Simulation summary

HSE06 gives intermetallic BaLa2Co [R-3m, #166] a lowest optical phonon frequency at Γ (imaginary shown as negative) of 21.88 cm-1.
r2SCAN gives intermetallic La4FeAg2 [C2/m, #12] (at 6 GPa) a calculated electronic band gap of 0.00 eV.
PBEsol+DMFT predicts that the lithium vanadium telluride LiVTe2 [P6_3/mmc, #194] has a largest paramagnetic-state d-shell local moment at long times of 0.721 μB and a maximum instantaneous local moment of a d shell of 2.176 μB.
r2SCAN gives intermetallic SrAuSn2 [Cmcm, #63] (uniaxial [100] strain of -1%) an a-axis lattice constant of 4.661 Å, a cell length b of 20.30 Å, a lattice constant c of 4.660 Å, a density ρ of 7.864 g cm⁻³, an average nearest-neighbor distance of 2.928 Å and a minimum first-shell coordination distance d_min of Au of 2.674 Å.
TM gives the hafnium nitride Hf4N3 [R-3m, #166] ((0001) plane strained biaxially by +1.5%) an electronic density of states near the Fermi level (within about 0.2 eV) of 0.345 states/eV per atom.
r2SCANh predicts that ZnY2SnN4 [I-42m] has a cell volume per atom of 15.8 Å³/atom.
r2SCAN predicts that the chromium vanadium zirconium nitride CrVZrN3 [P3m1, #156] has a magnetization M of 0.49 μB/atom.
SCAN predicts that Sc3VO6 [R3] has an electronic density of states near the Fermi level (within about 0.2 eV) of 0.649 states/eV per atom, a spin polarisation near the Fermi level of 100 % and a largest atomic spin magnetic moment of 1.809 μB.
PBEsol+DMFT gives TiAl3-type Pt3V (uniaxial [001] strain of -2%) a largest paramagnetic-state d-shell local moment at long times of 0.623 μB, a maximum instantaneous local moment of a d shell of 1.964 μB and a m*/m_band of 1.358.
PBEsol gives ordered Ti1.5Zr0.5InC [P-3m1, #164] a ΔH_f of -0.74 eV atom⁻¹.
LDA gives the uranium iridium silicide UIrSi2 [Immm, #71] a ΔH_f of -0.57 eV atom⁻¹.
PET-OMat-S (machine-learned potential) predicts that intermetallic Hf6PtSn [P-3, #147] has a cell volume per atom of 20.8 Å³/atom.